ThOTe (P4/nmm); PBE; density ρ: 9.46 g cm⁻³; signed distance to the hull of all other phases (positive above): -77 meV/atom; E_coh: 6.55 eV atom⁻¹; vs observed: density 9.72 g/cm³ (PbFCl type, X-ray density, X-ray diffraction)
RhTaP (Pnma); r2SCAN; density ρ: 12.40 g cm⁻³; signed distance to the hull of all other phases (positive above): 35 meV/atom; density of states at the Fermi level: 0.56 per eV per atom
HfZr2I6 (C2/m); r²SCAN+rVV10; density ρ: 6.49 g cm⁻³; signed distance to the hull of all other phases (positive above): 14 meV/atom; E_coh: 4.02 eV atom⁻¹
filled β-Mn-type Ni2Mo3N; r2SCAN; density ρ: 9.65 g cm⁻³; signed distance to the hull of all other phases (positive above): -47 meV/atom; E_coh: 5.44 eV atom⁻¹; density of states at the Fermi level: 0.39 per eV per atom